Calculated properties

Q: What does r2SCAN+U+rVV10 give for triclinic C₁₄H₂₈CoNa₂O₂₀ [P1̄]?
A: The magnetisation is 0.063 T.

Task: estimate the r2SCAN meta-GGA result for rhombohedral EuPdF₆ [R3̄].
Answer: magnetisation 0.65 T

Q: What does r2SCAN+U give for rhombohedral CsPu(SO₄)₂ [R3̄]?
A: The magnetisation is 0.28 T.

Q: What does r2SCAN meta-GGA give for Y4CTe [C2/c]?
A: The magnetisation is 0.018 T and the spin polarisation at Fermi level is 21 %.

Q: What does r2SCAN meta-GGA give for monoclinic NbFe₂Pt₈ [C2/m]?
A: The magnetisation is 0.57 T and the spin polarisation at Fermi level is -2 %.

Task: estimate the r2SCAN+U result for CuMnO3 [P-1].
Answer: magnetisation 0.48 T

Q: What does r2SCAN+rVV10 give for rhombohedral BaAl₃Br₁₂ [R3c]?
A: The magnetisation is 0.018 T and the spin polarisation at Fermi level is -85 %.

Task: estimate the r2SCAN+U result for triclinic AmV₂(P₂O₇)₂ [P1̄].
Answer: magnetisation 0.50 T and spin polarisation at Fermi level 100 %

Q: What does r2SCAN meta-GGA give for monoclinic KPaVO₅ [C2/c]?
A: The magnetisation is 0.088 T.

Q: What does r2SCAN+rVV10 give for triclinic C₂₄H₂₄MnN₂O₈ [P1̄]?
A: The magnetisation is 0.11 T.

Task: estimate the r2SCAN meta-GGA result for Y3IrSi2 [Pnma].
Answer: magnetisation 0.048 T and spin polarisation at Fermi level 33 %

Task: estimate the r2SCAN meta-GGA result for Ni5Pt6Al [C2/m].
Answer: magnetisation 0.44 T and spin polarisation at Fermi level -55 %